First-principles data

compound  space group  method  result
La3Rh4Si4  Immm  r²SCAN  occupation n_5d per La atom 2.1; centroid of the occupied La 5d PDOS (EF = 0) -2.70 eV; occupation n_4f per La atom 0.2; centroid of the occupied La 4f PDOS (EF = 0) -1.88 eV; occupation n_4d per Rh atom 8.4; centroid of the occupied Rh 4d PDOS (EF = 0) -2.90 eV
TlSmGeS4  P2_1/m, #11  r²SCAN+rVV10  occupation n_6s per Tl atom 1.9; DOS-weighted average of E − E_VBM over occupied Tl 6s states -3.75 eV; occupation n_6p per Tl atom 0.8; occupation n_5d per Sm atom 1.7; occupation n_4s per Ge atom 1.1; DOS-weighted average of E − E_VBM over occupied Ge 4s states -9.95 eV
NbSbF10  P-1  r²SCAN+rVV10  occupation n_2p per F atom 5.5; DOS-weighted average of E − E_VBM over occupied F 2p states -1.64 eV
Sc6Ge2SbTe3  C2/m, #12  r²SCAN  occupation n_3d per Sc atom 1.8; centroid of the occupied Sc 3d PDOS (EF = 0) -2.52 eV; occupation n_4s per Ge atom 1.5; centroid of the occupied Ge 4s PDOS (EF = 0) -8.49 eV; occupation n_4p per Ge atom 3.5; centroid of the occupied Ge 4p PDOS (EF = 0) -2.05 eV
K2B10O14(OH)4·H2O  P-1, #2  r²SCAN  occupation n_3p per K atom 6.0; DOS-weighted average of E − E_VBM over occupied K 3p states -10.59 eV; occupation n_1s per H atom 0.4; DOS-weighted average of E − E_VBM over occupied H 1s states -6.25 eV; occupation n_2p per B atom 1.1; DOS-weighted average of E − E_VBM over occupied B 2p states -4.68 eV
SrCuAs2  I4/mmm, #139  r²SCAN  occupation n_3d per Cu atom 9.7; centroid of the occupied Cu 3d PDOS (EF = 0) -2.90 eV; occupation n_4s per As atom 1.8; centroid of the occupied As 4s PDOS (EF = 0) -10.59 eV; occupation n_4p per As atom 4.1; centroid of the occupied As 4p PDOS (EF = 0) -2.62 eV
LiCeUSe4  Imma, #74  r²SCAN+rVV10  occupation n_5d per Ce atom 1.7; occupation n_4f per Ce atom 1.2; DOS-weighted average of E − E_VBM over occupied Ce 4f states -0.23 eV; occupation n_6d per U atom 2.3; occupation n_5f per U atom 2.8; DOS-weighted average of E − E_VBM over occupied U 5f states -1.23 eV
ordered V3W0.5Mo0.5  Amm2, #38  r²SCAN  occupation n_3d per V atom 3.9; centroid of the occupied V 3d PDOS (EF = 0) -1.51 eV; occupation n_5d per W atom 5.1; centroid of the occupied W 5d PDOS (EF = 0) -2.20 eV; occupation n_4d per Mo atom 5.5; centroid of the occupied Mo 4d PDOS (EF = 0) -2.18 eV
La4AlSn8  Pmm2  r²SCAN  occupation n_5d per La atom 2.2; centroid of the occupied La 5d PDOS (EF = 0) -2.07 eV; occupation n_4f per La atom 0.1; centroid of the occupied La 4f PDOS (EF = 0) -1.40 eV; occupation n_3p per Al atom 2.0; centroid of the occupied Al 3p PDOS (EF = 0) -4.41 eV
Ni4Pd5  Immm  r²SCAN  occupation n_3d per Ni atom 8.7; centroid of the occupied Ni 3d PDOS (EF = 0) -2.21 eV; occupation n_4d per Pd atom 9.3; centroid of the occupied Pd 4d PDOS (EF = 0) -3.08 eV
K2TeO3 (potassium tellurite)  P-3, #147  r²SCAN  occupation n_3p per K atom 6.0; DOS-weighted average of E − E_VBM over occupied K 3p states -11.76 eV; occupation n_5s per Te atom 1.2; DOS-weighted average of E − E_VBM over occupied Te 5s states -7.94 eV; occupation n_5p per Te atom 2.1; DOS-weighted average of E − E_VBM over occupied Te 5p states -3.57 eV
RbAlP2Se7  C2, #5  r²SCAN+rVV10  occupation n_4p per Rb atom 6.0; DOS-weighted average of E − E_VBM over occupied Rb 4p states -10.53 eV; occupation n_3p per Al atom 1.8; occupation n_3p per P atom 3.0; occupation n_4p per Se atom 4.4; DOS-weighted average of E − E_VBM over occupied Se 4p states -2.25 eV
Ti5FeRh4  P4/mmm, #123  r²SCAN  occupation n_3d per Ti atom 2.8; centroid of the occupied Ti 3d PDOS (EF = 0) -2.61 eV; occupation n_3d per Fe atom 6.9; centroid of the occupied Fe 3d PDOS (EF = 0) -2.23 eV; occupation n_4d per Rh atom 8.3; centroid of the occupied Rh 4d PDOS (EF = 0) -3.54 eV
BaSrCa2Cl8  P2/m  r²SCAN+rVV10  occupation n_5p per Ba atom 6.0; DOS-weighted average of E − E_VBM over occupied Ba 5p states -10.22 eV; occupation n_3p per Cl atom 5.8; DOS-weighted average of E − E_VBM over occupied Cl 3p states -1.01 eV
Tl4Dy3TmS8  R-3m, #166  r²SCAN+rVV10  occupation n_6s per Tl atom 1.9; DOS-weighted average of E − E_VBM over occupied Tl 6s states -4.63 eV; occupation n_6p per Tl atom 0.9; occupation n_5d per Dy atom 1.8; occupation n_5d per Tm atom 1.8; occupation n_3p per S atom 4.7
Rb2KGaBi2  Ibam  r²SCAN+rVV10  occupation n_4p per Rb atom 6.0; DOS-weighted average of E − E_VBM over occupied Rb 4p states -12.23 eV; occupation n_3p per K atom 6.0; DOS-weighted average of E − E_VBM over occupied K 3p states -14.96 eV; occupation n_4s per Ga atom 1.2; DOS-weighted average of E − E_VBM over occupied Ga 4s states -5.67 eV
Li8ThSe6  R-3, #148  r²SCAN  occupation n_6d per Th atom 2.3; occupation n_5f per Th atom 0.7; DOS-weighted average of E − E_VBM over occupied Th 5f states -0.74 eV; occupation n_4p per Se atom 5.1; DOS-weighted average of E − E_VBM over occupied Se 4p states -1.23 eV
Ba2Pt3NbO12  C2, #5  r²SCAN  occupation n_5p per Ba atom 5.9; centroid of the occupied Ba 5p PDOS (EF = 0) -11.78 eV; occupation n_5d per Pt atom 7.3; centroid of the occupied Pt 5d PDOS (EF = 0) -4.48 eV; occupation n_4d per Nb atom 2.6; centroid of the occupied Nb 4d PDOS (EF = 0) -4.04 eV
CuPd2Se2  Ibam, #72  r²SCAN  occupation n_3d per Cu atom 9.7; centroid of the occupied Cu 3d PDOS (EF = 0) -3.27 eV; occupation n_4d per Pd atom 9.2; centroid of the occupied Pd 4d PDOS (EF = 0) -2.97 eV; occupation n_4p per Se atom 4.4; centroid of the occupied Se 4p PDOS (EF = 0) -4.58 eV
Ba6Si2O  P2_1/c, #14  r²SCAN  occupation n_5p per Ba atom 5.9; DOS-weighted average of E − E_VBM over occupied Ba 5p states -14.38 eV; occupation n_3p per Si atom 4.2; DOS-weighted average of E − E_VBM over occupied Si 3p states -1.31 eV; occupation n_2p per O atom 5.3; DOS-weighted average of E − E_VBM over occupied O 2p states -4.00 eV
La3NiIr  C2/m, #12  r²SCAN  occupation n_5d per Ir atom 8.0; centroid of the occupied Ir 5d PDOS (EF = 0) -2.83 eV
CdZn(SeCN)4  I-4  r²SCAN  occupation n_4d per Cd atom 10; DOS-weighted average of E − E_VBM over occupied Cd 4d states -7.51 eV; occupation n_3d per Zn atom 9.9; DOS-weighted average of E − E_VBM over occupied Zn 3d states -5.34 eV; occupation n_2p per C atom 2.1; DOS-weighted average of E − E_VBM over occupied C 2p states -3.97 eV
K3Pb2Cl8  P-1  r²SCAN+rVV10  occupation n_3p per K atom 6.0; DOS-weighted average of E − E_VBM over occupied K 3p states -11.90 eV; occupation n_6s per Pb atom 1.8; DOS-weighted average of E − E_VBM over occupied Pb 6s states -6.32 eV; occupation n_6p per Pb atom 1.3; occupation n_3p per Cl atom 5.6
BaMgRhIn2  P4/mmm, #123  r²SCAN  occupation n_5p per In atom 2.4; centroid of the occupied In 5p PDOS (EF = 0) -2.22 eV
Pd3SbAs  C2/m, #12  r²SCAN  occupation n_4d per Pd atom 9.2; centroid of the occupied Pd 4d PDOS (EF = 0) -3.37 eV; occupation n_5s per Sb atom 1.7; centroid of the occupied Sb 5s PDOS (EF = 0) -9.58 eV; occupation n_5p per Sb atom 3.1; centroid of the occupied Sb 5p PDOS (EF = 0) -4.03 eV
Zr2TiNi2Pd2As4  Pm, #6  r²SCAN  occupation n_4d per Zr atom 3.1; centroid of the occupied Zr 4d PDOS (EF = 0) -3.02 eV; occupation n_3d per Ti atom 2.8; centroid of the occupied Ti 3d PDOS (EF = 0) -2.31 eV; occupation n_3d per Ni atom 8.9; centroid of the occupied Ni 3d PDOS (EF = 0) -2.39 eV
SrBiO2I  Cmcm, #63  r²SCAN  occupation n_5p per I atom 5.6; DOS-weighted average of E − E_VBM over occupied I 5p states -1.35 eV
RbKTeO4  Ama2, #40  r²SCAN  occupation n_4p per Rb atom 6.0; DOS-weighted average of E − E_VBM over occupied Rb 4p states -8.32 eV; occupation n_3p per K atom 6.0; DOS-weighted average of E − E_VBM over occupied K 3p states -10.63 eV; occupation n_5s per Te atom 0.7; DOS-weighted average of E − E_VBM over occupied Te 5s states -7.43 eV
Ca2IrZn3Ge4  P-4m2, #115  r²SCAN  occupation n_5d per Ir atom 8.3; centroid of the occupied Ir 5d PDOS (EF = 0) -2.68 eV; occupation n_3d per Zn atom 9.9; centroid of the occupied Zn 3d PDOS (EF = 0) -7.94 eV; occupation n_4s per Ge atom 1.7; centroid of the occupied Ge 4s PDOS (EF = 0) -8.93 eV
Na3AsSO3·7H2O  P21  r²SCAN  occupation n_1s per H atom 0.4; DOS-weighted average of E − E_VBM over occupied H 1s states -7.04 eV; occupation n_4s per As atom 0.7; DOS-weighted average of E − E_VBM over occupied As 4s states -8.95 eV; occupation n_4p per As atom 1.6; DOS-weighted average of E − E_VBM over occupied As 4p states -5.04 eV
LiTlRhF6  Cmm2  r²SCAN  occupation n_2p per F atom 5.6; DOS-weighted average of E − E_VBM over occupied F 2p states -4.60 eV
YbCl2 (ytterbium(II) chloride)  Pbca, #61  r²SCAN  occupation n_5d per Yb atom 0.9; DOS-weighted average of E − E_VBM over occupied Yb 5d states -6.47 eV; occupation n_4f per Yb atom 14; DOS-weighted average of E − E_VBM over occupied Yb 4f states -0.08 eV; occupation n_3p per Cl atom 5.4; DOS-weighted average of E − E_VBM over occupied Cl 3p states -6.09 eV